DD-RSH-CAM run on inverse spinel Zn2SnO4 (P4_122, tetragonal), substitutional Li impurity at the Zn site, at the 4a Wyckoff position with 6 O nearest neighbours, average distance 2.12 Å (remark: the carriers may be the host's own; a charge may not be stable; the host's gap may be too wide; this method missed its lab check) finished: charge-state transition level (+/0) referenced to the VBM = 1.55 eV, charge-state transition level (+/0) under the CBM = 3.23 eV
rev-vdW-DF2 run on surface-bound AlH2(acac) on Pt(111), acac: acetylacetonate (remark: this method missed its lab check) finished: Ead (negative = bound) = -0.31 eV, formation energy taking Al(s), CH4(g), H2O(g) and H2(g) as the reference states = 3.93 eV
RPBE//r²SCAN+rVV10 run on (10-14) surface of MnCl2, reaction Mn(NMe3)2* + 2 Cl* → Mn vacancy + MnCl2(NMe3)2(g) at a top Mn atom (originally bonded to 5 Cl), simulation cell with a 1.58 nm² cross-section parallel to the surface (remark: not checked against measurements; a state may be metastable) finished: desorption energy (E_des) of the etch product = -0.28 eV
RPBE//r²SCAN+rVV10 run on Ge(100)-(2×1), with one H on each dimer atom, etch step (*Ge)GeI3 → *GeI + GeI2(g) (GeI2 leaving; once the site has reacted with 2 HI), 1.28 nm² cell (remark: r2SCAN+rVV10 missed its lab check on desorption; may include the relief of strain in an etched pit) finished: energy change on reaction to the separated products = -0.29 eV, desorption energy E_des of the volatile product = -0.20 eV
r²SCAN+rVV10 run on a single Fe adatom on Si(100)-(2×1), with one H on each dimer atom, including any reaction with the surface (remark: this method missed its lab check; an atom lies within the surface; it reacts with the surface, and a lower structure may well be missing) finished: energy released on adsorbing a free atom from vacuum (positive if exothermic) = 3.21 eV
RPBE//rev-vdW-DF2 run on reaction AlI* + H* → Al* + HI* on Al/Cu-terminated η2-CuAl(001) (axes b < c < a) (remark: this method puts whole depositions too far uphill) finished: reaction energy at infinite separation of the adsorbed species = 1.55 eV
optB88-vdW//rev-vdW-DF2 run on Al(Me-amd)Cl2 adsorbed on Al/Sc-terminated Al3Sc(111), Me-amd: N,N'-dimethylacetamidinate (remark: the same calculation in rev-vdW-DF2 missed its lab check on binding energies; a pose with a barely broken bond is lower; some starts fell apart, so it may be short-lived) finished: harmonic Gibbs free energy of adsorption at 10 Pa and 200 °C = -0.10 eV, harmonic Gibbs free energy of adsorption at 10 Pa and 300 °C = 0.19 eV
r2SCAN meta-GGA run on InGaZnO4 in the R3m structure with 25% Ge occupancy of the Zn positions (dopant density 3.1×10²¹ cm⁻³), layered crystal, Ga and Zn never sharing a layer, neutral dopant supercell, cell not relaxed after doping (undoped r2SCAN lattice), m site (remark: not checked against measurements; the host is distorted throughout the cell) finished: fractional change in the c lattice constant if the supercell were relaxed = 0.210 %, eigenstrain perpendicular to the c axis = 0.301 %, linear lattice strain per unit dopant concentration = 0.88 Å³, calculated bandgap shift caused solely by the dopants' lattice strain = -0.030 eV
harmonic transition-state theory on RPBE//rev-vdW-DF2 run on the reaction CH3NC(CH)N* → CH3NCCH* + N* on Al/Cu-terminated θ-CuAl2(101) (remark: the surface itself rearranges) finished: log10(kf/s⁻¹) at 200 °C = 2.2, log10(kf/s⁻¹) at 300 °C = 4.3, log10(kf/s⁻¹) at 400 °C = 5.8, log10 kb (s⁻¹ per site, unit coverages) at 300 °C = 10.5
transition-state theory with Eckart tunneling on ωB97M-V//ωB97X-D3(BJ) run on gas-phase reaction GeCl2F2 + HF → GeClF3 + HCl (remark: this method missed its lab check on rates) finished: common logarithm of the limiting high-pressure reaction probability per collision at 100 °C = -17.1, common logarithm of the limiting high-pressure reaction probability per collision at 200 °C = -14.4, common logarithm of the limiting high-pressure reaction probability per collision at 300 °C = -12.5, common logarithm of the limiting high-pressure reaction probability per collision at 400 °C = -11.3
harmonic transition-state theory on rev-vdW-DF2 run on Si3H8* → SiH3SiH2SiH2* + H* step on a NiSi(111) slab with Ni/Si termination and 0.6 iPr-dad per nm² already adsorbed, 1.54 nm² cell, iPr-dad: 1,4-diisopropyl-1,4-diazabutadiene (remark: this method missed its lab check on clean surfaces' barriers; getting through the layer probably has a higher barrier; no saddle, as the path falls straight to the products) finished: log10 kb (s⁻¹ per site, unit coverages) at 300 °C = 3.1, common logarithm of the reaction probability per surface collision from the gas phase at 300 °C, layer blocking not included = 0.0
ωB97X-D3(BJ) run on the gas-phase reaction Mo(N(CH3)2)4 + Si(NH2)4 → Mo(NHSi(NH2)3)(N(CH3)2)3 + HN(CH3)2, second reactant: a molecular model of an amino group; surface modeled: silicon nitride (remark: the new group bends back onto the metal, which a surface may not allow; a ground state's spin is unsure) finished: length of the newly formed Mo–N bond in the first product = 2.01 Å, BO_Mayer(Mo–N) of the new bond in product 1 = 0.87, Hirshfeld charge of Mo in the first product = 0.63 e
HSE06 hybrid DFT run on beta-Ga2O3, substitutional Au impurity at the Ga site, charge +1, spin 1/2, on the Ga site with 6 O at a mean 2.00 Å, about C1 symmetry, nucleus: O with 2 Ga at 1.84 to 1.93 Å and 1 Au at 2.18 Å, 2.18 Å from the atom with the most spin finished: p-projected spin magnetization within the atom's PAW sphere = 0.248 electrons
r²SCAN+rVV10 run on amorphous TiSi2O6 network, reaction Si-O + NH3 → Si-NH2 + H-O of one molecule with one Si-O bond, 1.66 Å Si–O bond, the one site taken for a low TS, attacked Si neighbours 4 O, leaving O neighbours 1 Si and 1 Ti, 142° to the bond, FS (remark: a learned potential made the glass; other bonds change too) finished: QTAIM charge of the attacked Si center = 3.22 e, Bader charge on the leaving O atom = -1.21 e, q_Bader(N of the molecule) = -1.59 e, Bader charge on the transferred H atom = 0.67 e
r²SCAN+rVV10 run on freestanding (001)-oriented tetragonal HfO2 (P42/nmc) thin film with a thickness of 6 cation layers, indices based on a 3.6 × 3.6 × 5.2 Å unit cell, F substituted for 1 O per 25 Å² on each face, 2 F per O removed (remark: not checked against measurements; the film left that phase as it relaxed, and what it became depends on the search; the bare film is only metastable) finished: E(products) − E(reactants) per O replaced by 2 F when the clean slab reacts with HF and liberates H2O = -3.102 eV
r2SCAN meta-GGA run on In vacancy in the interface region of HfO2 on In-terminated InAs(001), 0.2 Å into the InAs from interface 2, the lower cation-terminated (001) face of InAs against HfO2, at a site bonded to 2 As + 3 O, Fermi level at the VBM of InAs, against tetragonal In (remark: one site in one model; includes a wider rearrangement of the stack; the defect moves or rebonds away from this site; not checked against measurements) finished: formation energy of the defect with charge q = -1 = 2.35 eV, formation energy of the defect with charge q = -2 = 2.81 eV
r²SCAN+rVV10 run on bare (0001)-oriented Ru, band of the antisymmetric C-H stretch of CH3 bonded to N (the 2nd highest in wavenumber of 3 such; 7 modes per cell) at the reacting site after the step Ta(NMe2)5 → Ta(NMe2)4* + NMe2*, cell covering 1.0 square nanometres (remark: the product may have lower forms) finished: mean internuclear distance r of the bonds taking part in the stretch = 1.099 Å, axial component of the bond's Cartesian interatomic force constant = 27.4 eV/Å²
harmonic transition-state theory on rev-vdW-DF2 run on the reaction Mo((CH3)3CN)2(N(CH3)2)2* → Mo((CH3)3CN)2(CH3NCH2)(N(CH3)2)* + H* on Mo(321) precovered with 9.0 NH per nm², 1.67 nm² cell (remark: this method missed its lab check on clean surfaces' barriers; the layer rearranges into a higher form than its reference, and a lower one may exist; the search may have missed a lower arrangement of the layer; any barrier to entering the layer is left out; may be too fast, as any rise to the separated fragments isn't counted) finished: common logarithm of the reaction probability per surface collision from the gas phase at 300 °C, layer blocking not included = 0.0
HSE06 on r²SCAN+rVV10 geometries run on polar orthorhombic (Pca21) Hf0.5Zr0.5O2 with Y on 9.38% of the cation sites and V on 9.38% of the cation sites, at zero stress, one Hf13Zr13Y3V3O64 SQS realization, spatially uniform switching, roles of polar and spacer layers exchanged (remark: not checked against measurements; the polar phase is strongly distorted) finished: activation barrier for ferroelectric switching = 29.5 meV per formula unit
r2SCAN meta-GGA run on wurtzite GaN (P6_3mc, hexagonal), pair made of a substitutional Fe impurity at the Ga site and a N self-interstitial, charge-state-specific ground-state geometry (remark: not checked against measurements) finished: lowest principal value of the force dipole tensor at defect charge q = +1, Fermi level at the top of the valence band (positive when it dilates the crystal) = 8.6 eV, second-largest principal value of the elastic dipole tensor Pij at q = +1 with the Fermi level at the valence band edge (positive sign for expansion) = 12.0 eV, highest principal component of the elastic dipole tensor, P_max (charge state +1, Fermi level at the valence band maximum, positive for expansion of the host) = 20.8 eV
LAK on r²SCAN geometries run on amorphous oxide of In and Ga in the atomic ratio 1:2, O atom (bonded to 2 In and 1 Ga at 1.89 to 2.15 Å), quenched structure 8, no defects (remark: such values missed their lab check; a learned potential made the glass) finished: ¹⁷O QCC (C_Q) = 4.48 MHz
r²SCAN on HSE06 geometries run on 3C-SiC (F-43m, cubic), substitutional Fe impurity at the Si site, 3C polytype, charge +2, spin 1, about Td symmetry, nucleus: Si with 4 C at 1.88 to 1.89 Å, 4.37 Å from the atom with the most spin, mean of 6 alike (remark: may be spin-contaminated) finished: N↑ − N↓ in the atom's Voronoi cell = 0.000 electrons
HSE06 hybrid DFT run on c-BN, substitutional Zn impurity at the B site, charge 0, spin 1/2, about C3v symmetry, nucleus: B with 4 N at 1.53 to 1.57 Å, 1.53 Å from the atom with the most spin, mean of 3 alike (remark: in a test radical the isotropic part was over 25% off the all-electron value) finished: isotropic hyperfine parameter a for ¹¹B = -15.9 MHz, b(¹¹B) (A∥ = a + 2b) = 1.56 MHz
ωB97X-D3(BJ) run on gaseous RhH(PH2)Cp finished: magnitude of the dipole moment = 1.73 D
DD-RSH-CAM run on rhombohedral LaAlO3 (R-3c), interstitial Cl (remark: a lower state may be missing; a further charge may be stable; the guest may have taken a host atom's site; this method missed its lab check) finished: lowest stable charge state q = -1 e
optB88-vdW on rev-vdW-DF2 geometries run on bare Co(0001), ordered monolayer of the thiol C6H5F9S (R-SH → RS* + ½ H2, R = 1H,1H,2H,2H-perfluorohexyl), 3.81 molecules per nm², 2 per cell (remark: not checked against measurements) finished: ΔE_rxn per molecule (vs uncoated surface + gas, negative if favourable) = -2.35 eV
HSE06 on r²SCAN geometries run on amorphous In-Ga-Zn oxide (In:Ga:Zn = 3:2:1), O atom (bonded to 4 In; 3.01 Å from the defect) at interstitial H (charge +1; as a hydroxyl; nearest metals In at 2.3 Å, In at 2.5 Å, In at 2.6 Å, Zn at 2.7 Å and In at 2.8 Å) (remark: such values missed their lab check; a learned potential made the glass) finished: ¹⁷O QCC (C_Q) = -1.59 MHz
RPBE run on a single Co adatom on Ir(111) under 3% of biaxial tension (remark: the same calculation in r2SCAN+rVV10 missed its lab check on metal adatoms) finished: Eb of the adatom relative to the free atom (negative = bound) = -3.742 eV
r²SCAN ΔSCF run on amorphous oxide of In and Ga in the atomic ratio 1:5, Ga atom (with a share of the trapped electrons; neighbours O at 1.86, 1.90 and 1.98 Å; nearest metal Ga at 2.48 Å; 3.52 Å from the defect) at interstitial H (charge -1; as a hydroxyl; nearest metals Ga at 2.4 Å, Ga at 2.5 Å, In at 2.6 Å, Ga at 3.0 Å and Ga at 3.1 Å) (remark: not checked against measurements; a learned potential made the glass; metals trap two of the electrons, and in HSE06 such forms are almost never as stable as charge +1; without the cell's charged background, about 0.2 eV higher per unit of positive charge) finished: XPS chemical shift ΔEb of the Ga 2p level relative to its mean in the defect-free film = -0.44 eV
HSE06 hybrid DFT run on B1 MgO, pair made of a substitutional Ga impurity at the Mg site and an interstitial H atom, charge +1, spin 1/2, about C4v symmetry, nucleus: Mg with 6 O at 2.08 to 2.12 Å, 4.46 Å from the atom with the most spin, mean of 4 alike (remark: this charge is never the stable one; the isotropic part lacks core polarization) finished: smallest-magnitude principal value of the ²⁵Mg hyperfine tensor = -3.03 MHz, ²⁵Mg principal hyperfine coupling constant of intermediate magnitude = -3.04 MHz, largest-magnitude principal value of the ²⁵Mg hyperfine tensor = -3.85 MHz
LAK on r²SCAN geometries run on amorphous indium gallium zinc oxide with an atomic ratio of In:Ga:Zn = 3:1:1, In atom (bonded to 6 O; to 5 O without the defect; 3.85 Å from the defect) at an O vacancy (charge 0; the missing O was bonded to 2 In and 2 Zn; nearest metals In at 1.6 Å, In at 1.8 Å, Zn at 2.3 Å, Zn at 2.5 Å and Zn at 3.2 Å) (remark: such values missed their lab check, which had only other elements; a learned potential made the glass; includes a lasting rearrangement of the glass) finished: C_Q(¹¹⁵In) = 285 MHz
RPBE run on Mo diffusion within the Σ5 symmetric tilt grain boundary with (210) boundary plane and [001] tilt axis in fcc Rh (remark: the same calculation in r2SCAN missed its lab check) finished: Em of the substitutional Mo–Rh vacancy pair along [001] = 1.26 eV, Em of the substitutional Mo–Rh vacancy pair along [1-20] = 1.46 eV, Mo interstitial(cy) migration barrier along [001] = 0.90 eV, Mo interstitial(cy) migration barrier along [1-20] = 1.18 eV